First-principles data

Compound & Case & Functional & Remark & Bader atomic charge Q of the attacked sulfur centre [e] & Bader effective charge of the departing S atom [e] & Bader charge on the Cl atom of the molecule [e] & QTAIM charge of the transferred H atom [e] \\
\hline
amorphous GeS2 network & reaction S-S + HCl → S-Cl + H-S of one molecule with one S-S bond, at one 2.06 Å bond picked for a low product, with the attacked S bonded to 1 S and 1 Ge, and the leaving S to 1 S and 1 Ge at an angle of 114° to the bond, in the product & r²SCAN+rVV10 & a learned potential made the glass & -0.09 & -0.37 & -0.25 & 0.05 \\